Crystal	Case	Method	Remark	Isotropic ⁵⁹Co hyperfine coupling a [MHz]	Axial ⁵⁹Co hyperfine coupling b (A∥ = a + 2b) [MHz]
Si	(Sn_Si + Co_i) complex, charge +1, spin 1, about C2v symmetry, nucleus: Co with 9 Si at 2.40 to 2.77 Å and 1 Sn at 2.85 Å, part of the defect and with the most spin	HSE	transition-metal guests' couplings missed their lab check; the orbital term is left out, and may be large	-120	-1.22
hexagonal La2O3	Co_La, charge -2, spin 1, about C1 symmetry, nucleus: Co with 3 O at 1.91 to 2.29 Å and 2 La at 3.08 to 3.10 Å, part of the defect and with the most spin	HSE	transition-metal guests' couplings missed their lab check; the orbital term is left out, and may be large	-148	-33.9